Simulation summary

r2SCAN+rVV10 run on Ir(111) slab with a p(2×2) array of O adatoms in threefold fcc positions (¼ monolayer), surface O atom (bonded to Ir, and to Ta of the adsorbate; 0.8 Å above the adsorbate-free surface's top heavy atom) beside reacted TaCl5 (split into Cl4Ta (on Ir and O) and Cl (on Ir)), coverage 0.98 per nm² (remark: other products may be lower) finished: d_O-Ir = 2.06 angstrom, substrate–adsorbate bond distance d(O–Ta) = 1.80 angstrom